According to r²SCAN+rVV10 on r²SCAN geometries, an extra Ru atom in borophosphosilicate glass with 3 B and 2 P per 14 Si (charge state q = +1, arithmetic mean over cells) (remark: not checked against measurements; the glass is a bond-switching model) has an Em for migration 10 Å away from the lowest-energy site of 1.43 eV.

According to DD-PBE0 on r²SCAN geometries, an extra Au atom in hydrogenated amorphous silicon, with 10% H (charge 0, mean over cells) (remark: not checked against measurements; a learned potential made the glass; charge or spin leaves the guest in some cells; an electronic state is unsure; a saddle is unconfirmed; a lower path may be missing) has an Em for migration 10 Å away from the lowest-energy site of 1.64 eV.

At the r²SCAN+rVV10 on r²SCAN geometries level, an interstitial Li atom in borosilicate glass with a B:Si ratio of 4:15 (charge state q = +1, arithmetic mean over cells) (remark: not checked against measurements; the glass is a bond-switching model) shows an Em for migration 10 Å away from the lowest-energy site of 0.63 eV.

At the PBEsol on r²SCAN geometries level, an Zn atom inserted into amorphous SiO2 (charge state q = 0, arithmetic mean over cells) (remark: not checked against measurements; a learned potential made the glass) shows an Em for migration 10 Å away from the lowest-energy site of 0.88 eV.

At the r²SCAN+rVV10 on r²SCAN geometries level, one excess Li atom in amorphous carbon hydrogenated to 36 at.% H (charge state q = 0, arithmetic mean over cells) (remark: not checked against measurements; the glass is a bond-switching model; charge or spin leaves the guest in some cells) shows an Em for migration 10 Å away from the lowest-energy site of 1.31 eV.

According to HSE06 on r²SCAN geometries, an Al atom inserted into amorphous SiO2 (charge state q = 0, arithmetic mean over cells) (remark: not checked against measurements; a learned potential made the glass; a lower path may be missing; charge or spin leaves the guest in some cells) has an Em for migration 10 Å away from the lowest-energy site of 2.60 eV.

At the HSE06 on r²SCAN geometries level, an Mo atom inserted into amorphous Al2O3 (charge state q = +3, arithmetic mean over cells) (remark: not checked against measurements; a learned potential made the glass; a lower path may be missing) shows an Em for migration 10 Å away from the lowest-energy site of 4.83 eV.

According to DD-PBE0 on r²SCAN geometries, an extra Mo atom in organosilicate glass (SiCOH), CH2 bridge fraction 25% (charge state q = 0, arithmetic mean over cells) (remark: not checked against measurements; the glass is a bond-switching model; an electronic state is unsure; a lower path may be missing) has an Em for migration 10 Å away from the lowest-energy site of 3.28 eV.

According to r²SCAN+rVV10 on r²SCAN geometries, an extra Li atom in amorphous Al3O3N (charge +1, mean over cells) (remark: not checked against measurements; a learned potential made the glass) has an Em for migration 10 Å away from the lowest-energy site of 2.18 eV.

At the DD-PBE0 on r²SCAN geometries level, an extra Cu atom in amorphous ZrO2 (charge +2, mean over cells) (remark: not checked against measurements; a learned potential made the glass) shows an Em for migration 10 Å away from the lowest-energy site of 2.82 eV.

According to DD-PBE0 on r²SCAN geometries, an added magnesium atom in amorphous SiOₓ at x = 1.5 (charge state q = 0, arithmetic mean over cells) (remark: not checked against measurements; the glass is a bond-switching model; an electronic state is unsure; charge or spin leaves the guest in some cells; a lower path may be missing) has an Em for migration 10 Å away from the lowest-energy site of 2.83 eV.

According to r2SCAN, an interstitial Ga in PSG, P/Si = 0.125 (charge state q = +1, arithmetic mean over cells) (remark: not checked against measurements; the glass is a bond-switching model) has an Em for migration 10 Å away from the lowest-energy site of 1.12 eV.

At the r2SCAN level, an Rh atom inserted into amorphous SiO2 (charge state q = +1, arithmetic mean over cells) (remark: this method missed its lab check; a learned potential made the glass) shows an Em for migration 10 Å away from the lowest-energy site of 0.66 eV.

According to HSE06 on r²SCAN geometries, an Sc atom inserted into amorphous Si3N4 (charge state q = +1, arithmetic mean over cells) (remark: not checked against measurements; a learned potential made the glass; the guest binds to a flaw of the glass in some cells; a lower path may be missing) has an Em for migration 10 Å away from the lowest-energy site of 4.71 eV.

According to r²SCAN+rVV10 on r²SCAN geometries, an Al atom inserted into amorphous HfO2 (charge state q = +3, arithmetic mean over cells) (remark: not checked against measurements; a learned potential made the glass; may be too low, as a lower state was found; a lower path may be missing) has an Em for migration 10 Å away from the lowest-energy site of 3.74 eV.

According to PBEsol on r²SCAN geometries, one excess Y atom in hydrogenated a-SiCN at 39 at.% H (charge state q = +1, arithmetic mean over cells) (remark: not checked against measurements; the glass is a bond-switching model; a lower path may be missing) has an Em for migration 10 Å away from the lowest-energy site of 3.52 eV.

According to HSE06 on r²SCAN geometries, an extra Bi atom in organosilicate glass (SiCOH), CH2 bridge fraction 25% (charge state q = 0, arithmetic mean over cells) (remark: not checked against measurements; the glass is a bond-switching model; a saddle is unconfirmed) has an Em for migration 10 Å away from the lowest-energy site of 1.80 eV.

According to DD-PBE0 on r²SCAN geometries, an extra Na atom in amorphous SiO2 with one OH group to six Si (charge +1, mean over cells) (remark: not checked against measurements; the glass is a bond-switching model) has an Em for migration 10 Å away from the lowest-energy site of 0.57 eV.

According to r2SCAN, an extra Al atom in amorphous ZrO2 (charge +3, mean over cells) (remark: not checked against measurements; a learned potential made the glass; a lower path may be missing) has an Em for migration 10 Å away from the lowest-energy site of 3.67 eV.

According to DD-PBE0 on r²SCAN geometries, one Cu interstitial in organosilicate glass (SiCOH) with one CH3 per Si (charge state q = +1, arithmetic mean over cells) (remark: not checked against measurements; the glass is a bond-switching model; a saddle is unconfirmed) has an Em for migration 10 Å away from the lowest-energy site of 0.81 eV.

According to DD-PBE0 on r²SCAN geometries, an excess Na atom dissolved in porous OSG (SiCOH) at two methyl groups per three Si (charge state q = +1, arithmetic mean over cells) (remark: not checked against measurements; the glass is a bond-switching model; a saddle is unconfirmed) has an Em for migration 10 Å away from the lowest-energy site of 0.64 eV.

At the HSE06 on r²SCAN geometries level, an extra Ir atom in amorphous Al2O3 (charge +1, mean over cells) (remark: not checked against measurements; a learned potential made the glass; a lower path may be missing; a saddle is unconfirmed) shows an Em for migration 10 Å away from the lowest-energy site of 3.32 eV.

At the r²SCAN+rVV10 on r²SCAN geometries level, interstitial Cd in a-SiN:H with 20 at.% H (charge state q = 0, arithmetic mean over cells) (remark: not checked against measurements; the glass is a bond-switching model; a lower path may be missing) shows an Em for migration 10 Å away from the lowest-energy site of 2.65 eV.

At the DD-PBE0 on r²SCAN geometries level, an extra Y atom in amorphous Al2O3 (charge +3, mean over cells) (remark: not checked against measurements; a learned potential made the glass; a lower path may be missing) shows an Em for migration 10 Å away from the lowest-energy site of 4.94 eV.

According to r²SCAN+rVV10 on r²SCAN geometries, an Li atom inserted into amorphous Si2N2O (charge state q = 0, arithmetic mean over cells) (remark: not checked against measurements; a learned potential made the glass; charge or spin leaves the guest in some cells; an electronic state is unsure; the guest binds to a flaw of the glass in some cells) has an Em for migration 10 Å away from the lowest-energy site of 1.43 eV.

At the PBEsol on r²SCAN geometries level, an Ru atom inserted into amorphous Zr2Al2O7 (charge state q = +2, arithmetic mean over cells) (remark: not checked against measurements; a learned potential made the glass; a lower path may be missing) shows an Em for migration 10 Å away from the lowest-energy site of 3.43 eV.

According to DD-PBE0 on r²SCAN geometries, an added lithium atom in amorphous SiOₓ at x = 1.75 (charge state q = +1, arithmetic mean over cells) (remark: not checked against measurements; the glass is a bond-switching model) has an Em for migration 10 Å away from the lowest-energy site of 0.71 eV.

At the PBEsol on r²SCAN geometries level, an extra Cu atom in amorphous Nb2O5 (charge +2, mean over cells) (remark: not checked against measurements; a learned potential made the glass) shows an Em for migration 10 Å away from the lowest-energy site of 1.05 eV.

At the r2SCAN level, an Cs atom inserted into amorphous Si3N4 (charge state q = +1, arithmetic mean over cells) (remark: not checked against measurements; a learned potential made the glass; the guest binds to a flaw of the glass in some cells; a lower path may be missing) shows an Em for migration 10 Å away from the lowest-energy site of 8.06 eV.

At the PBEsol on r²SCAN geometries level, an extra Ir atom in amorphous HfSiO4 (charge 0, mean over cells) (remark: not checked against measurements; a learned potential made the glass) shows an Em for migration 10 Å away from the lowest-energy site of 2.25 eV.

At the HSE06 on r²SCAN geometries level, an extra Cu atom in organosilicate glass (SiCOH) with one methyl group to three Si (charge +1, mean over cells) (remark: not checked against measurements; the glass is a bond-switching model) shows an Em for migration 10 Å away from the lowest-energy site of 0.74 eV.

At the r2SCAN level, an Zn atom inserted into amorphous Al2O3 (charge state q = +2, arithmetic mean over cells) (remark: not checked against measurements; a learned potential made the glass; a lower path may be missing) shows an Em for migration 10 Å away from the lowest-energy site of 2.65 eV.